First-principles data

Formula & System & Theory & Remark & Potential step at a hole density of 10×10¹³ cm⁻² [mV] & Potential step at a hole density of 3×10¹³ cm⁻² [mV] & Potential step at a hole density of 1×10¹³ cm⁻² [mV] & ΔV (undoped) [mV] & ΔV at n$_e$ = 1×10¹³ cm⁻² [mV] & ΔV at n$_e$ = 3×10¹³ cm⁻² [mV] \\
\hline
CuInP2S6-type monolayer of CuGaP2Se6 in its polar form & the polar form is taken with its dipole pointing up, doped by two symmetric gates, carriers at 300 K, atoms held fixed, steps are vacuum above minus below, each extrapolated to the plane midway between the outermost atoms & PBEsol with spin-orbit coupling & not checked against measurements & 334.5 & 343.5 & 338.2 & 330.4 & 321.7 & 308.1 \\